Simulation summary

Within PBEsol on HSE06 geometries, an O vacancy (charge 0; 3.8 Å into the amorphous Al2O3 from the interface; nearest its centre are Al at 1.3 Å, Al at 1.5 Å and O at 2.4 Å) in a stack of Al<sub>2</sub>O<sub>3</sub>-covered Si(001) (remark: atoms' shifts narrowly missed their lab check; one small model of the interface; includes a wider rearrangement of the stack) is found to have a defect-induced initial-state Al 2p core-level shift for one atom 3.1 Å from the defect center of -0.37 eV, a defect-induced initial-state Al 2p core-level shift for one atom 3.3 Å from the defect center of -0.37 eV, a defect-induced initial-state Al 2p core-level shift for one atom 3.4 Å from the defect center of -0.18 eV, a defect-induced initial-state Al 2p core-level shift for one atom 3.7 Å from the defect center of 0.07 eV and a defect-induced initial-state O 1s core-level shift for one atom 3.8 Å from the defect center of -0.05 eV.
P<sub>Zn</sub> in ordered Mg<sub>0.125</sub>Zn<sub>0.875</sub>Se (#216) (an ordered alloy, on the 24g site with 4 Se neighbours at a mean 2.46 Å, in the growth that favours it most, with chemical potentials relative to the elements of 0 eV for P and -1.35 eV for Zn) was studied in r2SCAN with HSE06 band edges (remark: an unsure finite-size correction; not checked against measurements), where its energy of formation for net charge +3 with the electron chemical potential at the VBM equals 0.42 eV.
Within RPBE on r2SCAN geometries, Mn<sub>Al</sub> in AuAl<sub>2</sub> (purple gold) (#225) (rich limits set by the pure elements or spontaneous vacancies, ignoring other compounds) (remark: not checked against measurements) is found to have a defect formation energy of dissolved Mn, Au-rich chemical potentials, bulk Mn reference of 0.21 eV and a defect formation energy of dissolved Mn, Al-rich chemical potentials, bulk Mn reference of 0.84 eV.
Within hybrid DFT (HSE06), a Ga vacancy near the interface of HfO2 on GaAs(110) (1.1 Å into the GaAs from interface 2, the lower (110) face of GaAs against HfO2, at a site bonded to 3 As + 1 O) (remark: one site in one model; shallow levels aren't counted; includes a wider rearrangement of the stack; the defect moves or rebonds away from this site) is found to have a stable charge state q at E<sub>F</sub> = E<sub>V</sub> (GaAs) of 0.00 e and a q(E<sub>F</sub> = E<sub>CBM</sub>), GaAs of -3 e.
Mg<sub>Ga</sub> in ordered Ga<sub>0.75</sub>Al<sub>0.25</sub>P (#215) (an ordered alloy, with the pure elements as reservoirs) was studied in rev-vdW-DF2 with HSE06 band edges (remark: not checked against measurements), where its defect formation energy at mid-gap equals 0.07 eV and its thermodynamically stable charge state at E<sub>F</sub> = E<sub>VBM</sub> + E<sub>g</sub>/2 equals -1 e.
Within transition-state theory on rev-vdW-DF2//r2SCAN+rVV10, the etch step (*N)2(*NH)SiF + HF(g) → (*N)2SiF2···*NH2 (HF adding across the Si-N back bond (to *NH), with a neighbouring group of the surface as the proton's relay) on Si<sub>3</sub>N<sub>4</sub>(0001) (β phase) covered by NH<sub>2</sub> at 6.0 per nm² and NH at 6.0 per nm² (1.50 nm² cell) (remark: r2SCAN+rVV10 missed its lab check on barriers; a higher saddle may lie on the way; other bonds change too) is found to have a log10 of the rate per empty site in s⁻¹ for gas-phase reactant at 1 Torr crossing the barrier at 250 °C of -3.9, a log10 of the rate per empty site in s⁻¹ for gas-phase reactant at 1 Torr crossing the barrier at 600 °C of -1.7, a log10 k<sub>ads</sub>→TS (s⁻¹) at 25 °C, adsorbed state as reactant of -10.2, a log10 k<sub>ads</sub>→TS (s⁻¹) at 250 °C, adsorbed state as reactant of -0.7 and a log10 k<sub>ads</sub>→TS (s⁻¹) at 600 °C, adsorbed state as reactant of 4.3.
Within r2SCAN+rVV10, the etch step HBr(g) → Br (on 1 Cu) + H (on 1 O), with the surface's Cu-Cu formed, and Cu-Cu parted (HBr splitting its H-Br bond, starting over Cu and O) on clean (111) facet of Cu<sub>2</sub>O (1.24 nm² cell) (remark: not checked against measurements; the surface is metastable, as it has a lower form) is found to have an E(product) − E(separated reactants) of -2.07 eV.
the gas-phase dissociative electron attachment e⁻ + CoMe(CO)3 → CoMe(CO)2⁻ + CO was studied in CCSD(T)//ωB97X-D3(BJ) (remark: not checked against measurements; some of this molecule's thresholds have a large triples correction; a ground state's spin is unsure), where its 0 K thermochemical threshold energy equals 0.05 eV.
Within r2SCAN on HSE06 geometries, an Al<sub>Zr</sub>-W<sub>Hf</sub> pair in ordered Hf<sub>0.5</sub>Zr<sub>0.5</sub>O<sub>2</sub> (#7) (polar orthorhombic phase, Hf and Zr in alternate (001) planes, charge -3, spin 1, about C1 symmetry, nucleus: Zr with 7 O at 2.06 to 2.45 Å and 1 W at 2.77 Å, 2.77 Å from the atom with the most spin) (remark: hardly checked against measurements for such a metal; the isotropic part is numerically unsure by about 3 MHz; the isotropic part lacks core polarization; in a test radical the isotropic part was over 25% off the all-electron value) is found to have an isotropic component of the ⁹¹Zr hyperfine tensor of 5.73 MHz.
An O atom (neighbours Ga at 1.84 Å (which has 4 O), Zn at 1.93 Å (4 O), Zn at 2.03 Å (5 O), Zn at 2.04 Å (4 O); 3.05 Å from the defect) at interstitial H (charge -1; as H on metal; nearest metals Zn at 1.7 Å, Zn at 1.8 Å, Zn at 2.9 Å, Zn at 3.0 Å and Ga at 3.1 Å) in a-GaZnO (Ga:Zn = 1:5) was studied in LAK ΔSCF on r2SCAN geometries (remark: not checked against measurements; a learned potential made the glass; usually not the lowest form at this charge; without the cell's charged background, about 0.2 eV higher per unit of positive charge), where its O 1s core-level binding energy shift relative to the O average in the defect-free film equals 0.14 eV.
F on O's site next to Ti on Mg's site in MgO (Fm-3m) (charge +1, spin 1, about C4v symmetry, nucleus: O with 6 Mg at 2.09 to 2.10 Å, 4.69 Å from the atom with the most spin, mean of 4 alike) was studied in r2SCAN on HSE06 geometries (remark: in a test radical the isotropic part was over 25% off the all-electron value), where its isotropic ¹⁷O hyperfine constant A<sub>iso</sub> equals -0.52 MHz and its uniaxial hyperfine constant b of the oxygen-17 nucleus (A∥ = a + 2b) equals -0.14 MHz.
Within RPBE, the Si monovacancy on the mixed Si–W termination of C11b WSi<sub>2</sub>(110) (ideal cut) (remark: not checked against measurements; this ideal face wouldn't be stable in equilibrium; may not be converged with the cell's size) is found to have an effective formation energy at 300 °C relative to the stoichiometric bulk crystal of 1.21 eV.